| Crystal | Symmetry | Functional | Result |
|---|---|---|---|
| orthorhombic Ag2SnSeS2 | Cmc21, orthorhombic | r2SCAN and r2SCAN+rVV10 | ε_s 11.6 |
| monoclinic RhSbSe4 | C2/m, monoclinic | r2SCAN+rVV10 | Rh-projected mean phonon frequency 195 cm^-1; Sb-projected mean phonon frequency 146 cm^-1; Se-projected mean phonon frequency 158 cm^-1 |
| Ba2Ca2SbAsO | I4mm | r2SCAN and r2SCAN+rVV10 | ε_s 19.9 |
| monoclinic Ba3Si4P6 | P21/m, monoclinic | DFT (r2SCAN) | specific heat at constant volume at 298 K 0.397 kJ/(kg K) |